DFT results

Crystal & Space group & Functional & Mean atoms-in-molecules (AIM) basin volume for Ba [Å^3] & Mean atoms-in-molecules (AIM) basin volume for Cu [Å^3] & Mean atoms-in-molecules (AIM) basin volume for U [Å^3] & Mean atoms-in-molecules (AIM) basin volume for O [Å^3] \\
\hline
barium copper uranium oxide (Ba₂CuUO₆) & I4/mmm & r2SCAN+U & 22.8 & 9.3 & 13.5 & 13.4 \\